## In3AlPNSb2 (Pm, no. 6)
MACE-MPA-0 (machine-learned potential) results
modulus of rigidity (Hill average): 20.14 GPa
Young's modulus E in the Hill approximation: 54.09 GPa
highest Gamma-point phonon wavenumber of the calculated cell: 598.5 1/cm
Poisson's ratio (Voigt–Reuss–Hill average): 0.343
v_L (polycrystal): 3.953 km/s
shear sound speed (polycrystalline): 1.932 km/s

## KIrTe2 (P-3m1)
SevenNet-l3i5 (machine-learned potential) results
modulus of rigidity (Hill average): 17.93 GPa
Young's modulus E in the Hill approximation: 47.23 GPa
c11: 75.70 GPa
c12: 31.87 GPa
c13: 27.06 GPa
c33: 65.60 GPa

## Ta4Nb4MnFe (Cmmm)
PET-OMat-S (machine-learned potential) results
modulus of rigidity (Hill average): 44.43 GPa
Young's modulus E in the Hill approximation: 123.9 GPa
highest Gamma-point phonon wavenumber of the calculated cell: 242.4 1/cm
enthalpy of mixing ΔH_mix from the I4/mmm end members Ta2Nb2Mn and Ta2Nb2Fe: 2.966 meV per atom
Poisson's ratio (Voigt–Reuss–Hill average): 0.394
v_L (polycrystal): 4.603 km/s

## NaSbN2 (R-3m, no. 166)
DFT (PBEsol) results
modulus of rigidity (Hill average): 75.52 GPa
Young's modulus E in the Hill approximation: 184.2 GPa
c11: 311.5 GPa
c12: 72.90 GPa
c13: 28.69 GPa

## Ti2NbSn (Cmcm, no. 63)
PET-OMat-S (machine-learned potential) results
modulus of rigidity (Hill average): 55.38 GPa
Young's modulus E in the Hill approximation: 144.4 GPa
Poisson's ratio (Voigt–Reuss–Hill average): 0.304
v_L (polycrystal): 5.295 km/s
shear sound speed (polycrystalline): 2.808 km/s
θ_D from elastic constants: 355.4 K

## SrIrZnGa (R3m, no. 160)
PET-OMat-S (machine-learned potential) results
modulus of rigidity (Hill average): 22.71 GPa
Young's modulus E in the Hill approximation: 60.48 GPa
c11: 122.3 GPa
c12: 71.62 GPa
c13: 24.79 GPa
c33: 82.03 GPa

## Ca2P2O7 (C2/m, no. 12)
MACE-MPA-0 (machine-learned potential) results
modulus of rigidity (Hill average): 44.10 GPa
Young's modulus E in the Hill approximation: 113.4 GPa
Poisson's ratio (Voigt–Reuss–Hill average): 0.286
v_L (polycrystal): 7.190 km/s
shear sound speed (polycrystalline): 3.937 km/s
θ_D from elastic constants: 549.1 K

## CaZrIr2 (P4/mmm, no. 123)
SevenNet-l3i5 (machine-learned potential) results
modulus of rigidity (Hill average): 37.28 GPa
Young's modulus E in the Hill approximation: 99.13 GPa
c11: 166.4 GPa
c12: 75.83 GPa
c13: 60.58 GPa
c33: 149.9 GPa

## Ti2NbB2 (P4/mbm, no. 127)
PET-MAD-S 1.6 (machine-learned potential) results
modulus of rigidity (Hill average): 90.58 GPa
Young's modulus E in the Hill approximation: 231.9 GPa
c11: 283.8 GPa
c12: 117.2 GPa
c13: 127.2 GPa
c33: 272.2 GPa

## Hf2Se4IBr3 (P1)
rVV10 results
modulus of rigidity (Hill average): 12.33 GPa
Young's modulus E in the Hill approximation: 31.65 GPa
highest Gamma-point phonon wavenumber of the calculated cell: 288.8 1/cm
enthalpy of mixing ΔH_mix from the C2/m end members HfSe2I2 and HfSe2Br2: 5.886 meV per atom
Poisson's ratio (Voigt–Reuss–Hill average): 0.283

## AuAlS2 (Pccm, no. 49)
PET-OMat-S+D3(BJ) (machine-learned potential) results
modulus of rigidity (Hill average): 16.46 GPa
Young's modulus E in the Hill approximation: 41.40 GPa
Poisson's ratio (Voigt–Reuss–Hill average): 0.258

## Au2Al2SeS3 (P1, no. 1)
SevenNet-0 (machine-learned potential) results
modulus of rigidity (Hill average): 28.76 GPa
Young's modulus E in the Hill approximation: 75.13 GPa
highest Gamma-point phonon wavenumber of the calculated cell: 372.6 1/cm
enthalpy of mixing ΔH_mix from the P2/c end members AuAlS2 and AuAlSe2: 4.811 meV per atom
Poisson's ratio (Voigt–Reuss–Hill average): 0.306
v_L (polycrystal): 3.999 km/s

## CdInPTe (R3m, no. 160)
DFT (r2SCAN) results
modulus of rigidity (Hill average): 22.02 GPa
Young's modulus E in the Hill approximation: 57.82 GPa
c11: 84.77 GPa
c12: 33.98 GPa
c13: 31.92 GPa

## HfTi2FeOs2Al6 (Imm2, no. 44)
DFT (PBEsol) results
modulus of rigidity (Hill average): 56.91 GPa
Young's modulus E in the Hill approximation: 154.0 GPa
highest Gamma-point phonon wavenumber of the calculated cell: 408.8 1/cm
enthalpy of mixing ΔH_mix from the Imm2 end members HfTi2Os3Al6 and HfTi2Fe3Al6: -8.354 meV per atom
Poisson's ratio (Voigt–Reuss–Hill average): 0.353
v_L (polycrystal): 5.450 km/s

## W2RuPt (Cmmm, no. 65)
PET-OMAD-S (machine-learned potential) results
modulus of rigidity (Hill average): 151.5 GPa
Young's modulus E in the Hill approximation: 390.5 GPa
Poisson's ratio (Voigt–Reuss–Hill average): 0.288
v_L (polycrystal): 5.232 km/s
shear sound speed (polycrystalline): 2.852 km/s
θ_D from elastic constants: 385.8 K

## K2ScInCl6 (R-3, no. 148)
MACE-MPA-0 (machine-learned potential) results
modulus of rigidity (Hill average): 6.05 GPa
Young's modulus E in the Hill approximation: 16.04 GPa
c11: 29.38 GPa
c12: 15.54 GPa
c13: 9.66 GPa
c33: 17.04 GPa

## Sn4SSeTe2 (R-3m, no. 166)
PET-MAD-S 1.6 (machine-learned potential) results
modulus of rigidity (Hill average): 23.88 GPa
Young's modulus E in the Hill approximation: 60.57 GPa
c11: 74.29 GPa
c12: 25.69 GPa
c13: 32.30 GPa
c33: 63.44 GPa

## Mo3Ag (Immm, no. 71)
EAM (force field) results
remark: doubtful: it relaxed to a cell whose proportions differ from the given one's by over 8%
modulus of rigidity (Hill average): 92.52 GPa
Young's modulus E in the Hill approximation: 240.4 GPa
Poisson's ratio (Voigt–Reuss–Hill average): 0.299
v_L (polycrystal): 5.660 km/s
shear sound speed (polycrystalline): 3.031 km/s
θ_D from elastic constants: 397.4 K

## Y2ZnFe3 (R-3m, no. 166)
DFT (r2SCAN) results
remark: doubtful
modulus of rigidity (Hill average): 23.14 GPa
Young's modulus E in the Hill approximation: 63.17 GPa
c11: 111.2 GPa
c12: 76.54 GPa
c13: 48.21 GPa
c33: 133.8 GPa

## LaScO3 (R3c, no. 161)
DFT (PBEsol) results
modulus of rigidity (Hill average): 75.80 GPa
Young's modulus E in the Hill approximation: 192.3 GPa
c11: 295.4 GPa
c12: 135.0 GPa
c13: 77.94 GPa

## Zn2SeTe (P4/mmm)
PET-OMat-S (machine-learned potential) results
modulus of rigidity (Hill average): 30.00 GPa
Young's modulus E in the Hill approximation: 77.98 GPa
c11: 100.2 GPa
c12: 50.64 GPa
c13: 41.60 GPa
c33: 116.7 GPa

## NaLiAgP (F-43m, no. 216)
PET-MAD-S 1.6 (machine-learned potential) results
modulus of rigidity (Hill average): 19.94 GPa
Young's modulus E in the Hill approximation: 53.32 GPa
c11: 71.08 GPa
c12: 46.37 GPa
c44: 27.47 GPa
Poisson's ratio (Voigt–Reuss–Hill average): 0.337

## Ti6N (P-31m)
GFN1-xTB (tight binding) results
modulus of rigidity (Hill average): 63.64 GPa
Young's modulus E in the Hill approximation: 169.9 GPa
c11: 262.2 GPa
c12: 133.2 GPa
c13: 122.2 GPa
c33: 264.5 GPa

## ScAg2In4 (P4/mmm, no. 123)
PET-MAD-S 1.6 (machine-learned potential) results
modulus of rigidity (Hill average): 23.01 GPa
Young's modulus E in the Hill approximation: 61.32 GPa
c11: 95.52 GPa
c12: 33.76 GPa
c13: 51.40 GPa
c33: 85.18 GPa

## Ba2CaCl6 (P-62m, no. 189)
PET-OMat-S (machine-learned potential) results
modulus of rigidity (Hill average): 13.94 GPa
Young's modulus E in the Hill approximation: 37.03 GPa
c11: 53.04 GPa
c12: 31.27 GPa
c13: 25.57 GPa
c33: 52.26 GPa

## MgCd2Zn2Te5 (R3m, no. 160)
PET-OMat-S (machine-learned potential) results
modulus of rigidity (Hill average): 14.99 GPa
Young's modulus E in the Hill approximation: 39.54 GPa
c11: 58.74 GPa
c12: 25.73 GPa
c13: 22.90 GPa
c33: 67.69 GPa

## Cd3Hg2Se2Te3 (R3m, no. 160)
MACE-MPA-0+D3(BJ) (machine-learned potential) results
modulus of rigidity (Hill average): 11.98 GPa
Young's modulus E in the Hill approximation: 32.75 GPa
c11: 62.50 GPa
c12: 33.37 GPa
c13: 27.99 GPa
c33: 65.86 GPa

## Sr6HfO8 (Fm-3m)
SevenNet-0 (machine-learned potential) results
modulus of rigidity (Hill average): 49.74 GPa
Young's modulus E in the Hill approximation: 125.5 GPa
c11: 155.9 GPa
c12: 53.33 GPa
c44: 48.75 GPa
Poisson's ratio (Voigt–Reuss–Hill average): 0.261

## BaCaAgBi (F-43m, no. 216)
MACE-MPA-0 (machine-learned potential) results
modulus of rigidity (Hill average): 9.57 GPa
Young's modulus E in the Hill approximation: 25.38 GPa
c11: 45.61 GPa
c12: 13.74 GPa
c44: 6.71 GPa
Poisson's ratio (Voigt–Reuss–Hill average): 0.326

## Hg2Cd2SeTe3 (Fmm2, no. 42)
optPBE-vdW results
modulus of rigidity (Hill average): 11.23 GPa
Young's modulus E in the Hill approximation: 30.50 GPa
Poisson's ratio (Voigt–Reuss–Hill average): 0.358
v_L (polycrystal): 2.821 km/s
shear sound speed (polycrystalline): 1.327 km/s
θ_D from elastic constants: 135.4 K

## BaCd3O4 (Cmmm)
MACE-MPA-0 (machine-learned potential) results
modulus of rigidity (Hill average): 21.81 GPa
Young's modulus E in the Hill approximation: 57.94 GPa
highest Gamma-point phonon wavenumber of the calculated cell: 492.6 1/cm
Poisson's ratio (Voigt–Reuss–Hill average): 0.328
v_L (polycrystal): 3.827 km/s
shear sound speed (polycrystalline): 1.934 km/s

## Sr2Sn3O8 (C2/m)
MACE-MPA-0 (machine-learned potential) results
modulus of rigidity (Hill average): 41.27 GPa
Young's modulus E in the Hill approximation: 108.9 GPa
highest Gamma-point phonon wavenumber of the calculated cell: 567.4 1/cm
Poisson's ratio (Voigt–Reuss–Hill average): 0.319
v_L (polycrystal): 5.337 km/s
shear sound speed (polycrystalline): 2.750 km/s